Calculated properties

Compound	Method	Remark	Result
gas-phase reaction Sb(OEt)3 + H2O → Sb(OH)(OEt)2 + EtOH	ωB97M-V//PBE0-D3(BJ)	not checked against measurements	reaction enthalpy at 298 K 2.2 kJ/mol; Gibbs energy of reaction at 298 K and 1 bar -5 kJ/mol; Gibbs energy of reaction at 500 K and 1 bar -12 kJ/mol; Gibbs energy of reaction at 700 K and 1 bar -19 kJ/mol
gas-phase reaction Al(CH3)Br2 → AlBr + CH3Br	RPBE//PBE0-D3(BJ)	not checked against measurements	reaction enthalpy at 298 K 248.7 kJ/mol